Computed values

| formula | case | theory | remark | harmonic frequency of the highest-energy normal mode [1/cm] |
|---|---|---|---|---|
| neutral complex [FeCl2(OH)(H2O)2] in water | distorted trigonal bipyramidal, sextet | B3LYP-D4/C-PCM with no outer waters | - | 3816 |
| neutral complex [Ni(S2O3)(H2O)5] in water | octahedral, triplet, ligand bound by 1 S; ligand, in any protonation state: thiosulfate | B3LYP-D4/C-PCM with no outer waters | - | 3827 |
| aqueous-phase [Ce(C2H3O2)(H2O)7]2+ | tricapped trigonal prismatic, doublet, ligand bound by 2 carboxyl O; ligand, in any protonation state: acetate | B3LYP-D4/C-PCM with no outer waters | - | 3840 |
| [TiF4(H2O)2]⁻(aq) | octahedral, spin multiplicity 2 | B3LYP-D4/C-PCM with no outer waters | - | 3834 |
| neutral complex [Ce(C6H4O2)(OH)(H2O)4] in water | distorted pentagonal bipyramidal, doublet, ligand bound by 2 phenolic O; ligand, in any protonation state: catecholate | B3LYP-D4/C-PCM with no outer waters | - | 3838 |
| neutral complex [WOF3(OH)(H2O)] in water | six-coordinate, distorted octahedral, singlet spin state | B3LYP-D4/C-PCM with no outer waters | - | 3807 |
| aqueous-phase [In(CH4N2S)(H2O)5]3+ | octahedral, singlet, ligand bound by 1 S; ligand, in any protonation state: thiourea | B3LYP-D4/C-PCM with no outer waters | - | 3795 |
| aqueous-phase [Co(C6H4N3)(H2O)5]2+ | octahedral, quintet, ligand bound by 1 ring N; ligand, in any protonation state: benzotriazole | B3LYP-D4/C-PCM with no outer waters | a ligand is largely a radical, so the oxidation state is only formal | 3827 |
| aqueous-phase [Co(NH3)3(H2O)3]3+ | octahedral, S = 0 | B3LYP-D4/C-PCM with no outer waters | a species may have a lower form | 3779 |
| aqueous-phase [FeI(H2O)5]2+ | octahedral coordination, spin sextet | B3LYP-D4/C-PCM with no outer waters | - | 3810 |
| aqueous [Zn(C2H5O7P2)(H2O)4]⁻ | octahedral, singlet, ligand bound by 2 phosphoryl O, protonated at alcohol O and phosphoryl O; ligand, in any protonation state: 1-hydroxyethane-1,1-diphosphonate | B3LYP-D4/C-PCM with no outer waters | - | 3829 |
| aqueous [Sb(HO2)3(OH)3]⁻ | octahedral, singlet, ligand bound by 3 O, protonated at O ×3; ligand, in any protonation state: peroxide | B3LYP-D4/C-PCM with no outer waters | - | 3774 |
| aqueous species Cu(C2H5O7P2)(OH)(H2O)2²⁻ | square pyramidal, doublet, ligand bound by 2 phosphoryl O, protonated at alcohol O and phosphoryl O; ligand, in any protonation state: 1-hydroxyethane-1,1-diphosphonate | B3LYP-D4/C-PCM with no outer waters | - | 3830 |
| neutral complex [Zr(O2)2(H2O)4] in water | distorted dodecahedral, singlet, ligand bound by 4 O; ligand, in any protonation state: peroxide | B3LYP-D4/C-PCM with no outer waters | - | 3825 |
| aqueous species Ge(HO2)(OH)5²⁻ | octahedral, singlet, ligand bound by 1 O, protonated at O; ligand, in any protonation state: peroxide | B3LYP-D4/C-PCM with no outer waters | - | 3808 |
| aqueous-phase [Ru(C7H5O2)(H2O)5]2+ | octahedral, doublet, ligand bound by 1 carboxyl O; ligand, in any protonation state: benzoate | B3LYP-D4/C-PCM with no outer waters | - | 3788 |
| [MoOCl(OH)3(H2O)]⁻(aq) | distorted octahedral, S = 1/2 | B3LYP-D4/C-PCM with no outer waters | - | 3836 |
| aqueous [SiF3(OH)(H2O)] | trigonal bipyramidal, singlet | B3LYP-D4/C-PCM with no outer waters | - | 3816 |
| aqueous-phase [Ga(NH3)2(H2O)4]3+ | octahedral, S = 0 | B3LYP-D4/C-PCM with no outer waters | - | 3793 |
| aqueous species TaF7²⁻ | capped trigonal prismatic, singlet | B3LYP-D4/C-PCM with no outer waters | - | 604 |
| aqueous-phase [Ru(NH3)2(H2O)4]2+ | octahedral, S = 0 | B3LYP-D4/C-PCM with no outer waters | - | 3812 |
| neutral complex [Zr(H3SiO4)(OH)3(H2O)2] in water | distorted octahedral, singlet, ligand bound by 1 O, protonated at O ×3; ligand, in any protonation state: silicate | B3LYP-D4/C-PCM with no outer waters | - | 3854 |
| [Zn(C3H6NO2)(H2O)4]⁺(aq) | octahedral, singlet, ligand bound by 1 amine N and 1 carboxyl O; ligand, in any protonation state: β-alaninate | B3LYP-D4/C-PCM with no outer waters | - | 3832 |
| [ReO3F(OH)]⁻(aq) | distorted trigonal bipyramidal, singlet | B3LYP-D4/C-PCM with no outer waters | - | 3743 |
| [CrCl3(OH)(H2O)2]⁻(aq) | octahedral structure, 2S + 1 = 4 | B3LYP-D4/C-PCM with no outer waters | - | 3811 |
| aqueous [CoBr(H2O)5]⁺ | octahedral, quartet | B3LYP-D4/C-PCM with no outer waters | - | 3829 |
| neutral complex [Ti(C5H8NO2)(OH)3(H2O)] in water | distorted octahedral, singlet, ligand bound by 1 amine N and 1 carboxyl O; ligand, in any protonation state: L-prolinate | B3LYP-D4/C-PCM with no outer waters | - | 3832 |
| singly charged C9H8NO cation in the aqueous phase | singlet, protonated at phenolic O and ring N; ligand, in any protonation state: 8-hydroxyquinolinate | B3LYP-D4/C-PCM with no outer waters | - | 3759 |
| [TiO(C2H4NO2)(OH)2(H2O)]⁻(aq) | distorted octahedral, singlet, ligand bound by 1 amine N and 1 carboxyl O; ligand, in any protonation state: glycinate | B3LYP-D4/C-PCM with no outer waters | - | 3848 |
| [RuF2(OH)2(H2O)2]⁻(aq) | octahedral, spin multiplicity 2 | B3LYP-D4/C-PCM with no outer waters | - | 3789 |
| neutral complex [Ge(C2O4)(OH)2(H2O)2] in water | octahedral, singlet, ligand bound by 2 carboxyl O; ligand, in any protonation state: oxalate | B3LYP-D4/C-PCM with no outer waters | - | 3793 |
| aqueous [Co(NH3)5(H2O)]²⁺ | octahedral, quartet | B3LYP-D4/C-PCM with no outer waters | - | 3837 |